Relaxed structures from a DFT study of the O vacancy at the threading mixed (a+c) dislocation in ZnO (P63mc)

They can include metastable forms and reference structures, such as a clean host or a free molecule. Learned potentials proposed many of the starting structures, and made any amorphous part.

The defect in the dipole's cell (O335Zn336, charge +1, net moment 1 μB), relaxed in r2SCAN:
671
Lattice="19.4025 -19.5811 2.2742 19.1206 19.5811 -3.3933 0 0 10.4225" pbc="T T T"
O 21.894 9.297 -1.965
O 17.083 12.121 -2.026
O 23.545 12.123 -1.997
O 15.568 15.026 -1.979
O 20.334 12.109 -1.941
O 18.869 14.928 -1.844
O 22.118 14.929 -1.833
Zn 28.364 7.485 -1.746
Zn 13.816 10.287 -1.672
Zn 26.727 10.249 -1.608
O 17.601 17.737 -1.631
O 20.842 17.719 -1.624
Zn 15.448 13.093 -1.483
Zn 25.161 7.481 -1.414
Zn 17.017 10.22 -1.44
Zn 23.513 10.259 -1.391
Zn 25.175 13.058 -1.412
Zn 26.902 4.739 -1.329
Zn 18.696 7.42 -1.319
Zn 21.955 7.454 -1.281
Zn 20.276 10.23 -1.339
Zn 18.704 13.023 -1.318
Zn 21.952 13.041 -1.296
Zn 17.233 15.826 -1.2
Zn 20.524 4.663 -1.105
Zn 23.751 4.676 -1.134
Zn 20.502 15.824 -1.144
Zn 35.754 0.913 -0.956
Zn 28.916 2.113 -1
Zn 25.768 1.912 -0.874
Zn 19.243 18.617 -0.913
Zn 32.485 1.53 -0.845
Zn 19.362 1.9 -0.825
Zn 22.567 1.898 -0.824
O 32.925 4.779 -0.629
Zn 21.32 -0.893 -0.486
Zn 24.508 -0.895 -0.501
Zn 27.634 -0.865 -0.497
O 11.651 1.885 -0.547
Zn 30.371 -0.367 -0.42
Zn 34.623 3.782 -0.385
O 7.222 4.704 -0.3
Zn 13.01 0.559 -0.233
O 31.672 -4.406 -0.131
Zn 26.563 -3.691 -0.149
O 10.555 4.624 -0.139
O 9.033 7.477 -0.095
Zn 3.648 0.912 0.015
Zn 6.846 0.928 -0.004
Zn 10.027 0.874 -0.016
O 10.696 10.321 0.049
Zn 17.024 -3.747 0.144
Zn 29.858 -3.568 0.064
O 29.874 4.788 0.067
Zn 28.377 -6.441 0.153
Zn 5.59 3.729 0.232
O 12.31 7.386 0.157
O 28.261 7.535 0.22
Zn 8.837 3.71 0.292
O 13.961 4.403 0.341
O 13.867 10.309 0.324
Zn 7.368 6.537 0.424
O 26.657 10.294 0.36
Zn 31.612 -6.336 0.466
O 33.705 -1.653 0.545
Zn 12.129 3.569 0.501
Zn 31.594 4.134 0.527
O 15.475 7.362 0.474
O 17.052 10.236 0.549
O 15.495 13.122 0.507
O 12.337 -4.735 0.634
O 26.872 4.699 0.637
Zn 10.599 6.465 0.591
O 25.124 7.479 0.555
O 20.277 10.243 0.641
O 23.48 10.281 0.583
O 25.114 13.113 0.562
Zn 15.575 -6.58 0.687
Zn 29.932 6.661 0.657
O 18.722 7.405 0.668
O 21.954 7.441 0.696
O 18.711 13.058 0.665
O 21.924 13.081 0.682
O 10.736 -7.499 0.804
Zn 33.3 -3.614 0.82
O 17.256 4.547 0.768
O 23.76 4.638 0.842
Zn 12.232 9.276 0.784
Zn 28.327 9.393 0.829
O 17.252 15.887 0.788
O 20.48 15.881 0.839
O 20.544 4.618 0.88
Zn 13.828 6.323 0.925
Zn 14.005 -9.353 0.953
Zn 14.039 -3.93 1.04
O 35.749 1.004 1.018
O 29.031 1.968 0.964
Zn 13.795 12.195 0.951
O 32.567 1.355 1.085
O 25.828 1.847 1.108
Zn 26.773 6.596 1.109
Zn 15.399 9.263 1.06
Zn 25.118 9.351 1.134
O 19.226 18.688 1.066
O 7.584 -7.475 1.185
Zn 12.416 -6.594 1.221
O 9.288 -4.694 1.204
O 16.172 1.715 1.173
O 19.387 1.826 1.162
O 22.605 1.841 1.16
Zn 28.503 3.843 1.207
Zn 17.078 6.469 1.245
Zn 18.652 9.297 1.24
Zn 17.058 12.106 1.192
Zn 23.556 12.13 1.241
Zn 15.549 14.953 1.222
Zn 15.586 3.622 1.346
Zn 23.579 6.534 1.33
Zn 21.903 9.324 1.269
Zn 20.326 12.103 1.288
Zn 10.814 -9.345 1.413
Zn 35.43 -0.926 1.355
O 30.577 -0.504 1.437
Zn 20.346 6.521 1.371
Zn 18.863 14.886 1.383
Zn 22.109 14.906 1.399
O 6.187 -4.639 1.46
O 11.323 -1.952 1.504
O 14.919 -1.382 1.544
O 21.347 -0.964 1.498
O 24.556 -0.957 1.478
O 27.714 -0.924 1.472
Zn 18.905 3.723 1.55
Zn 25.374 3.736 1.502
O 8.155 -1.827 1.643
O 18.122 -1.025 1.554
Zn 22.167 3.732 1.585
O 34.525 3.876 1.566
Zn 17.632 17.665 1.584
Zn 20.841 17.675 1.603
Zn 9.243 -6.576 1.701
O 4.945 -1.836 1.735
Zn 32.479 -0.619 1.656
O 12.968 0.587 1.723
Zn 10.938 -3.84 1.756
O 23.356 -3.75 1.786
O 26.621 -3.742 1.841
Zn 27.49 1.01 1.819
O 20.135 -3.76 1.86
Zn 17.827 0.903 1.919
Zn 21.005 0.945 1.899
Zn 24.227 0.953 1.875
Zn 34.251 1.963 1.862
O 20.139 -14.891 2.041
O 23.357 -14.885 1.951
O 21.905 -6.546 2.033
O 25.149 -6.536 2.008
O 10.046 0.949 1.956
O 3.666 0.956 1.995
O 6.873 0.979 1.975
Zn 30.739 1.631 1.955
O 21.903 -12.116 2.113
O 25.15 -12.098 2.076
O 23.571 -9.327 2.098
O 26.835 -9.301 2.137
O 28.42 -6.477 2.141
O 16.965 -3.885 2.105
Zn 7.812 -3.717 2.077
O 29.944 -3.639 2.065
Zn 14.853 0.629 2.092
O 20.343 -9.343 2.213
O 18.693 -6.593 2.228
Zn 4.616 -3.724 2.215
Zn 22.959 -1.853 2.215
Zn 26.153 -1.843 2.233
O 5.61 3.777 2.217
Zn 19.843 -18.697 2.335
O 16.988 -14.828 2.273
O 18.698 -12.093 2.299
Zn 19.764 -1.859 2.271
Zn 29.341 -1.753 2.27
Zn 13.042 -1.452 2.325
Zn 9.817 -0.976 2.331
O 31.381 3.683 2.336
O 8.879 3.778 2.282
Zn 16.581 -1.975 2.366
Zn 6.573 -0.925 2.413
O 7.387 6.578 2.407
Zn 21.774 -15.882 2.541
O 17.117 -9.331 2.494
O 31.674 -6.321 2.469
Zn 21.765 -4.647 2.526
Zn 24.979 -4.635 2.502
Zn 3.344 -0.942 2.459
O 12.212 3.673 2.505
O 15.496 -12.074 2.649
Zn 28.269 -4.567 2.632
O 10.639 6.503 2.579
O 29.857 6.528 2.624
Zn 18.597 -15.901 2.683
Zn 23.541 -13.06 2.674
Zn 25.203 -10.238 2.729
Zn 23.536 -7.446 2.676
Zn 26.776 -7.412 2.715
O 15.487 -6.55 2.651
Zn 18.629 -4.693 2.706
Zn 11.728 1.739 2.671
Zn 2.073 1.849 2.724
Zn 5.278 1.879 2.69
Zn 8.488 1.871 2.7
Zn 33.085 4.642 2.669
Zn 20.333 -13.076 2.782
Zn 21.985 -10.267 2.774
Zn 28.441 -10.231 2.828
Zn 20.351 -7.471 2.796
O 33.397 -3.546 2.83
O 12.274 9.282 2.781
O 28.258 9.317 2.796
O 13.92 -9.31 2.919
Zn 30.029 -7.361 2.914
O 13.844 -3.672 2.895
Zn 7.24 4.673 2.924
O 13.883 6.322 2.929
Zn 18.786 -10.252 2.973
Zn 31.591 -4.406 3.048
O 13.849 12.193 2.952
Zn 17.168 -13.031 3.052
O 12.319 -12.053 3.144
Zn 17.166 -7.466 3.094
Zn 10.536 4.578 3.072
O 26.707 6.508 3.079
Zn 9.008 7.468 3.124
O 15.439 9.246 3.057
O 25.08 9.307 3.104
O 12.328 -6.511 3.19
Zn 15.501 -4.659 3.195
O 28.382 3.682 3.177
O 17.114 6.429 3.235
O 18.671 9.277 3.225
O 21.895 9.295 3.246
O 17.09 12.109 3.185
O 23.547 12.122 3.214
O 15.584 14.99 3.228
Zn 15.6 -10.234 3.331
O 35.449 -0.856 3.337
Zn 30.043 4.723 3.34
O 23.544 6.474 3.306
Zn 10.652 10.32 3.264
O 20.337 12.105 3.27
O 10.731 -9.286 3.381
O 15.651 3.544 3.353
O 20.345 6.475 3.352
Zn 12.244 7.371 3.365
O 18.879 14.917 3.371
O 22.122 14.925 3.378
Zn 14.013 -12.961 3.512
O 25.308 3.644 3.476
O 18.915 3.655 3.54
Zn 13.845 4.399 3.52
Zn 28.357 7.492 3.47
Zn 13.814 10.282 3.539
Zn 14.002 -7.462 3.56
O 32.448 -0.592 3.615
O 22.137 3.658 3.567
Zn 26.725 10.252 3.604
O 17.662 17.72 3.572
O 20.866 17.711 3.587
O 9.158 -6.505 3.67
O 10.799 -3.706 3.72
Zn 15.414 7.351 3.686
Zn 15.455 13.069 3.734
Zn 12.41 -10.203 3.788
O 27.397 0.902 3.812
O 34.243 2.091 3.834
Zn 25.157 7.481 3.798
Zn 17.019 10.211 3.773
Zn 23.512 10.258 3.821
Zn 25.175 13.058 3.8
Zn 12.506 -4.674 3.883
Zn 33.843 -1.885 3.871
O 17.789 0.83 3.897
O 20.963 0.866 3.879
O 24.163 0.865 3.858
O 30.662 1.383 3.916
Zn 26.896 4.734 3.878
Zn 18.695 7.416 3.893
Zn 21.953 7.453 3.931
Zn 20.276 10.227 3.873
Zn 18.706 13.015 3.896
Zn 21.953 13.038 3.917
O 7.724 -3.636 4.05
Zn 17.216 4.6 3.977
Zn 17.238 15.82 3.999
Zn 10.835 -7.446 4.051
O 14.775 0.575 4.053
Zn 20.522 4.661 4.106
Zn 23.746 4.676 4.079
Zn 20.507 15.82 4.066
O 4.561 -3.66 4.193
O 19.719 -1.934 4.25
O 22.925 -1.922 4.195
O 26.142 -1.912 4.214
Zn 35.77 0.885 4.231
O 19.85 -18.641 4.315
O 16.586 -2.103 4.343
O 29.334 -1.856 4.255
O 12.958 -1.321 4.289
O 9.728 -0.883 4.318
Zn 25.766 1.907 4.328
Zn 28.89 2.096 4.263
Zn 19.278 18.613 4.304
Zn 7.624 -7.452 4.431
O 3.299 -0.875 4.439
O 6.504 -0.848 4.394
Zn 32.602 1.268 4.351
Zn 16.154 1.849 4.382
Zn 19.362 1.899 4.385
Zn 22.566 1.897 4.386
O 21.774 -15.835 4.521
Zn 9.322 -4.717 4.452
O 21.709 -4.691 4.501
O 24.96 -4.669 4.485
Zn 30.685 -0.535 4.538
O 28.292 -4.597 4.629
O 32.92 4.754 4.611
O 18.567 -15.838 4.657
O 23.537 -13.023 4.652
O 21.955 -10.25 4.748
O 25.204 -10.218 4.709
O 23.513 -7.453 4.653
O 26.79 -7.413 4.702
O 18.533 -4.757 4.673
Zn 6.186 -4.656 4.7
Zn 11.245 -2.074 4.745
Zn 21.325 -0.894 4.725
Zn 24.524 -0.893 4.71
Zn 27.695 -0.837 4.741
O 2.026 1.909 4.702
O 5.236 1.937 4.669
O 8.452 1.94 4.68
O 11.652 1.886 4.664
O 20.301 -13.04 4.756
O 28.469 -10.212 4.817
O 20.287 -7.486 4.765
Zn 14.888 -1.303 4.775
Zn 18.105 -0.915 4.776
Zn 34.623 3.756 4.83
O 18.724 -10.25 4.941
O 30.08 -7.359 4.914
Zn 8.121 -1.877 4.873
O 7.223 4.705 4.911
O 17.097 -13.004 5.017
Zn 23.33 -3.691 5.014
Zn 4.926 -1.872 4.964
Zn 13.011 0.559 4.978
Zn 18.29 -17.74 5.1
O 17.067 -7.511 5.061
O 31.69 -4.402 5.078
Zn 20.133 -3.682 5.093
Zn 26.575 -3.68 5.052
O 10.555 4.624 5.072
O 9.033 7.477 5.117
Zn 23.399 -14.917 5.184
Zn 25.129 -6.491 5.238
O 15.342 -4.773 5.151
Zn 3.653 0.911 5.225
Zn 6.849 0.928 5.207
Zn 10.028 0.874 5.195
Zn 20.208 -14.931 5.28
Zn 25.158 -12.101 5.306
O 15.505 -10.276 5.297
Zn 23.579 -9.302 5.332
Zn 21.91 -6.495 5.269
Zn 29.864 -3.565 5.272
O 29.888 4.759 5.304
O 10.696 10.32 5.26
Zn 21.941 -12.12 5.352
Zn 26.816 -9.283 5.363
Zn 28.377 -6.443 5.368
Zn 17.025 -3.748 5.356
Zn 5.591 3.729 5.443
O 12.31 7.387 5.368
O 28.271 7.523 5.436
Zn 17.091 -14.889 5.524
O 13.888 -13.065 5.475
Zn 18.766 -12.109 5.545
Zn 20.38 -9.319 5.455
O 13.891 -7.521 5.524
Zn 18.729 -6.539 5.473
Zn 8.838 3.71 5.503
O 13.868 10.313 5.536
O 13.962 4.404 5.552
Zn 7.368 6.537 5.635
O 26.66 10.29 5.573
Zn 17.182 -9.343 5.739
Zn 31.614 -6.339 5.671
Zn 12.13 3.57 5.713
Zn 31.585 3.988 5.709
O 15.475 7.365 5.686
O 15.489 13.142 5.726
O 12.317 -10.272 5.753
O 12.338 -4.735 5.846
O 26.873 4.693 5.847
Zn 10.599 6.466 5.803
O 25.126 7.478 5.767
O 17.05 10.244 5.763
O 23.481 10.281 5.794
O 25.114 13.112 5.774
Zn 15.579 -12.13 5.899
Zn 15.575 -6.58 5.898
O 33.896 -1.777 5.86
Zn 29.944 6.639 5.868
O 18.722 7.409 5.88
O 21.954 7.443 5.908
O 20.276 10.247 5.853
O 18.707 13.065 5.879
O 21.922 13.083 5.894
O 10.737 -7.499 6.016
O 17.256 4.549 5.98
Zn 12.234 9.278 5.996
Zn 28.329 9.384 6.04
O 17.237 15.904 5.992
O 20.474 15.886 6.05
Zn 33.32 -3.677 6.074
O 20.542 4.62 6.092
O 23.758 4.639 6.055
Zn 13.829 6.324 6.137
Zn 14.004 -9.353 6.166
O 35.789 0.989 6.219
O 28.987 1.948 6.238
Zn 13.794 12.2 6.164
Zn 14.04 -3.931 6.252
O 32.64 1.266 6.332
O 25.813 1.844 6.315
Zn 26.775 6.591 6.317
Zn 15.399 9.266 6.272
Zn 25.118 9.35 6.345
O 19.197 18.688 6.285
Zn 12.422 -12.106 6.387
O 7.584 -7.473 6.397
Zn 12.416 -6.594 6.433
O 9.289 -4.694 6.415
O 16.171 1.716 6.384
O 19.385 1.827 6.373
O 22.599 1.841 6.371
Zn 28.498 3.833 6.427
Zn 17.052 12.116 6.404
Zn 15.536 14.98 6.444
O 30.715 -0.61 6.534
Zn 17.078 6.471 6.457
Zn 23.579 6.536 6.543
Zn 18.65 9.301 6.452
Zn 21.902 9.326 6.48
Zn 20.322 12.108 6.5
Zn 23.554 12.132 6.452
Zn 10.814 -9.344 6.625
Zn 35.533 -0.931 6.609
Zn 15.586 3.622 6.557
Zn 20.345 6.523 6.583
Zn 18.851 14.898 6.589
Zn 22.104 14.91 6.61
O 6.189 -4.64 6.671
O 11.325 -1.953 6.716
O 21.349 -0.964 6.709
O 24.562 -0.957 6.691
O 27.748 -0.929 6.715
Zn 25.371 3.734 6.711
O 14.92 -1.382 6.755
O 18.123 -1.025 6.765
Zn 32.595 -0.701 6.782
Zn 18.904 3.723 6.761
Zn 22.165 3.733 6.797
O 34.543 3.857 6.785
Zn 17.596 17.671 6.81
Zn 20.825 17.68 6.816
Zn 9.243 -6.576 6.913
O 4.955 -1.838 6.946
O 8.159 -1.828 6.854
O 12.969 0.586 6.934
Zn 10.938 -3.841 6.967
O 23.355 -3.752 6.998
O 26.618 -3.752 7.044
Zn 27.448 0.993 7.046
Zn 30.736 1.461 6.996
O 18.235 -17.671 7.073
O 20.134 -3.761 7.072
Zn 17.826 0.903 7.131
Zn 21.001 0.944 7.11
Zn 24.216 0.95 7.087
Zn 34.295 1.943 7.075
O 23.358 -14.884 7.161
O 21.904 -6.547 7.244
O 25.147 -6.538 7.219
O 10.048 0.949 7.167
O 3.676 0.955 7.207
O 6.878 0.978 7.186
O 20.139 -14.892 7.252
O 21.902 -12.117 7.324
O 25.15 -12.098 7.287
O 23.57 -9.328 7.309
O 26.835 -9.302 7.348
O 16.964 -3.886 7.317
Zn 7.813 -3.717 7.289
O 29.94 -3.647 7.276
Zn 14.853 0.629 7.304
O 20.341 -9.344 7.424
O 18.691 -6.595 7.439
O 28.419 -6.477 7.356
Zn 4.618 -3.725 7.426
Zn 22.962 -1.855 7.424
Zn 26.164 -1.855 7.422
O 5.614 3.778 7.428
Zn 19.857 -18.701 7.547
O 16.984 -14.832 7.487
O 18.694 -12.095 7.511
Zn 19.765 -1.86 7.481
Zn 29.419 -1.73 7.454
Zn 13.043 -1.453 7.537
Zn 9.819 -0.976 7.542
O 8.881 3.778 7.494
Zn 16.582 -1.975 7.577
Zn 6.579 -0.925 7.625
O 31.407 3.611 7.556
O 7.389 6.578 7.618
O 17.113 -9.336 7.706
O 31.672 -6.322 7.675
Zn 21.764 -4.647 7.738
Zn 24.978 -4.636 7.713
Zn 3.358 -0.942 7.673
O 12.213 3.674 7.717
Zn 21.775 -15.882 7.751
Zn 28.263 -4.562 7.839
Zn 33.076 4.64 7.84
O 10.641 6.504 7.791
O 29.869 6.52 7.835
Zn 18.595 -15.905 7.891
Zn 23.54 -13.059 7.884
O 15.486 -12.084 7.863
Zn 25.202 -10.238 7.94
Zn 23.535 -7.447 7.887
Zn 26.775 -7.413 7.926
O 15.486 -6.551 7.863
Zn 18.628 -4.695 7.917
Zn 11.73 1.74 7.883
Zn 2.087 1.852 7.937
Zn 5.285 1.88 7.902
Zn 8.491 1.872 7.912
Zn 20.33 -13.077 7.993
Zn 21.983 -10.268 7.985
Zn 28.441 -10.231 8.04
Zn 20.349 -7.472 8.007
O 12.275 9.284 7.992
O 28.261 9.312 8.007
O 13.917 -9.313 8.131
Zn 30.028 -7.363 8.124
O 13.843 -3.673 8.106
O 33.356 -3.525 8.089
Zn 7.242 4.674 8.136
O 13.884 6.324 8.14
Zn 18.784 -10.254 8.184
O 13.848 12.199 8.164
Zn 17.162 -13.035 8.262
Zn 17.163 -7.469 8.305
Zn 31.559 -4.414 8.266
Zn 10.538 4.579 8.283
O 26.71 6.506 8.287
Zn 9.009 7.469 8.336
O 15.44 9.249 8.268
O 25.08 9.307 8.315
O 12.317 -12.059 8.352
O 12.327 -6.512 8.402
Zn 15.501 -4.66 8.407
O 28.398 3.694 8.396
O 17.114 6.431 8.447
O 18.669 9.282 8.437
Zn 15.595 -10.242 8.541
Zn 30.081 4.709 8.523
O 23.547 6.474 8.518
Zn 10.652 10.321 8.475
O 10.731 -9.289 8.593
O 35.395 -0.827 8.591
O 15.652 3.545 8.565
O 20.345 6.476 8.564
Zn 12.245 7.373 8.576
Zn 14 -12.985 8.724
O 25.317 3.644 8.687
Zn 13.847 4.4 8.732
Zn 14.001 -7.465 8.771
O 18.916 3.656 8.752
O 22.14 3.659 8.779
O 9.157 -6.506 8.881
O 10.798 -3.706 8.932
Zn 15.415 7.353 8.897
Zn 12.409 -10.211 8.998
Zn 33.689 -1.744 8.976
O 27.41 0.904 9.04
O 30.696 1.22 9.001
Zn 12.505 -4.675 9.095
O 17.79 0.831 9.108
O 20.964 0.867 9.091
O 24.169 0.867 9.071
O 34.199 2.089 9.055
Zn 17.217 4.602 9.188
Zn 10.834 -7.449 9.262
O 7.723 -3.637 9.261
O 14.775 0.576 9.265
O 4.558 -3.659 9.404
O 22.915 -1.924 9.404
O 26.109 -1.936 9.406
O 29.342 -1.847 9.45
O 19.871 -18.646 9.53
O 19.716 -1.935 9.46
O 12.957 -1.321 9.501
O 9.726 -0.884 9.529
Zn 7.624 -7.455 9.642
O 16.585 -2.102 9.554
O 6.5 -0.849 9.606
Zn 16.154 1.85 9.594
O 21.78 -15.834 9.732
Zn 9.321 -4.718 9.663
O 21.706 -4.693 9.713
O 24.954 -4.676 9.697
O 3.288 -0.875 9.654
O 28.286 -4.59 9.84
O 18.578 -15.837 9.867
O 23.539 -13.022 9.863
O 25.205 -10.217 9.921
O 23.51 -7.455 9.864
O 26.79 -7.413 9.913
O 18.532 -4.757 9.884
Zn 6.183 -4.655 9.911
O 2.017 1.909 9.915
O 5.231 1.936 9.882
O 8.45 1.939 9.891
O 20.304 -13.039 9.967
O 21.955 -10.25 9.959
O 28.47 -10.211 10.029
O 20.286 -7.487 9.976
Zn 11.244 -2.074 9.957
Zn 14.887 -1.303 9.987
Zn 18.103 -0.914 9.987
O 30.08 -7.358 10.125
Zn 8.118 -1.877 10.085
O 17.1 -13.004 10.227
O 18.725 -10.249 10.152
Zn 23.326 -3.691 10.225
Zn 4.92 -1.871 10.176
Zn 18.313 -17.738 10.306
O 17.068 -7.51 10.272
Zn 20.132 -3.682 10.304
Zn 23.404 -14.915 10.395
O 15.342 -4.773 10.362
Zn 20.216 -14.929 10.491
Zn 25.16 -12.1 10.517
O 15.506 -10.275 10.507
Zn 23.579 -9.304 10.544
Zn 21.909 -6.496 10.48
Zn 25.127 -6.497 10.45
Zn 21.943 -12.12 10.563
Zn 26.817 -9.283 10.575
Zn 17.101 -14.889 10.731
O 13.892 -13.062 10.687
Zn 20.38 -9.319 10.666
O 13.891 -7.52 10.736
Zn 18.729 -6.538 10.683
Zn 18.768 -12.108 10.755
Zn 17.183 -9.342 10.949
O 12.318 -10.273 10.964
Zn 15.582 -12.129 11.106
Zn 12.426 -12.105 11.6
O 18.217 -17.664 12.283
